Computed values

CePtSi in I41md by HSE -> D(E) averaged from about 0.4 eV below to about 0.4 eV above E_F 0.916 states/eV per atom
Al2CuNi in Cm, neutral Al vacancy (next to 9 Al and 3 Ni), 36-atom supercell, elemental reference states by r²SCAN+rVV10 -> defect formation enthalpy ΔH_f 1.56 eV
Hf2ZrV2Se10 in C2/m, sheet, 2 layers by BEEF-vdW -> E_vac − E_F 5.82 eV
CaCu2Zn3 in P6/mmm, Y substitutional on Ca, on 1 of 6 sublattice sites by r²SCAN+SOC -> D(E) averaged from about 0.4 eV below to about 0.4 eV above E_F 0.432 states/eV per atom
AsSnTe3, Al substitutional on As in a sheet, on 1 of 7 sublattice sites by r²SCAN -> substitution energy -1.32 eV
Cu3HfTi in P4/nmm, (100) facet, 7.9 Å thick film by r²SCAN -> specific surface energy 2.23 J m-2
double perovskite Cl6Cs2ErNa by GGA-PBEsol -> electron spin polarization in an energy window around E_F -99.98 %, maximum atom-resolved spin moment 2.815 μB
BaPd2SbSn in P4/nmm, neutral Sb vacancy, supercell size: 30 atoms by r²SCAN -> D(E) averaged from about 0.4 eV below to about 0.4 eV above E_F 0.457 states/eV per atom
A15 IrMo3, Cu substitutional on Ir, on 1 of 8 sublattice sites by r²SCAN -> D(E) averaged from about 0.4 eV below to about 0.4 eV above E_F 0.982 states/eV per atom
YScCu2 in P4/mmm, (110) surface, 7.0 Å film by r²SCAN+SOC -> D(E) averaged from about 0.2 eV below to about 0.2 eV above E_F 0.877 states/eV per atom
Fe4NiPt, (110) surface slab, about 8 Å thick, orientation given in the ordered crystal's axes, with copper in place of the outermost iron by GGA-PBEsol -> average distance from each atom to its closest neighbor 2.460 Å, height difference Δz between the highest and lowest atoms 6.293 Å, nearest-neighbor distance between a substituted site and the rest of the film 2.466 Å
F6Fr2GaRb in Fm-3m, neutral Rb-on-Fr antisite defect, 30-atom supercell, elemental reference states by r²SCAN -> defect formation enthalpy ΔH_f 0.09 eV
BaSrZn2SiSn in P3m1, neutral Zn interstitial, 24-atom cell, from the pure elements by PET-OMAD-S (machine-learned potential) -> defect formation enthalpy ΔH_f 0.55 eV
AlB2-type B2V, S substitutional on B, on 1 of 16 sublattice sites by r²SCAN -> a-axis length 3.020 Å, unit-cell edge length c 3.075 Å, average of the 3 shortest interatomic distances from the doping site 1.862 Å, ΔV/V (per-atom volumes) 4.445 %
ScAl3As4S16 in I-4 by r²SCAN+D3(BJ)-ATM -> hole effective mass m_h* harmonically averaged over directions 1.602 m_e, max. Γ phonon freq. (computed cell) 481.1 cm⁻¹
Ba2F4O3W in Cc, Br substitutional on O (site 3 of 3), on 1 of 12 sublattice sites by optB88-vdW (remark: doubtful: it includes the strain energy of another functional's geometry) -> substitution energy 5.30 eV
BeCs2O2 in C2/m, (010) facet, 8.8 Å thick film by HSE -> specific surface energy 0.16 J m-2
Y2AuZn5 in P21/m, Sn substituting for Zn (6-fold site), 1 in 20 by SG4 (remark: doubtful: it includes the strain energy of another functional's geometry) -> substitution energy -0.32 eV
Sr3Mg2 in P4/mbm, Ca substituting for Sr (4-fold site), 1 in 18 by r²SCAN+SOC (remark: doubtful: it includes the strain energy of another functional's geometry) -> substitution energy 0.03 eV
Ge2MnPdSr in I-4m2, (100) facet, 8.5 Å thick film by HISS -> calculated band gap E_g 0.00 eV
Pb2TeS in Pmmm by HISS -> calculated band gap E_g 0.72 eV
Au2HfPd in Pmmn, (001) facet, 15.0 Å thick film by HSE -> calculated band gap E_g 0.00 eV
Cu4Pd5W in P4/mmm, (110) facet, 7.9 Å thick film by r²SCAN+SOC (remark: doubtful: it includes the strain energy of another functional's geometry) -> specific surface energy 1.89 J m-2
Co2Ga3 in P-3m1, neutral Ga interstitial, 30-atom cell by r²SCAN -> largest atomic shift in the host crystal 2.679 Å
Al2InN5Sc2 in Imm2, neutral In-on-Sc antisite defect (site 2 of 2), 50-atom supercell, elemental reference states by HSE -> defect formation enthalpy ΔH_f 5.15 eV
NaAgCd2In2S6 in Pm by vdW-DF-C09 -> cell volume per atom 25.5 A^3/atom
PdRh2Ru in P4/mmm, (110) facet, 7.6 Å thick film by HSE (remark: doubtful: it includes the strain energy of another functional's geometry) -> specific surface energy 2.47 J m-2
C3Hf5N3Zr in Amm2, neutral Zr-on-Hf antisite defect (next to 4 C and 2 N), supercell size: 24 atoms by vdW-DF-cx -> D(E) averaged from about 0.4 eV below to about 0.4 eV above E_F 0.228 states/eV per atom
AuCu5Pt6 in Immm, neutral Cu vacancy (site 2 of 3), supercell size: 36 atoms by BEEF-vdW -> D(E) averaged from about 0.4 eV below to about 0.4 eV above E_F 1.033 states/eV per atom
As2Bi2Hf3Zr in P3m1, (11-20) facet, 3.9 Å thick film by r²SCAN -> E_vac − E_F 4.45 eV
monoclinic Ba2BiO6Ta, Nb substitutional on Bi, on 1 of 4 sublattice sites by AM05 -> net magnetic moment of the simulation cell (spin only) 2 μB, maximum atom-resolved spin moment 1.288 μB
CdSn3Te4 in P4/mmm, Sb substituting for Sn (site 1 of 2), 1 in 12 by HSE (remark: doubtful) -> D(E) averaged from about 0.4 eV below to about 0.4 eV above E_F 0.175 states/eV per atom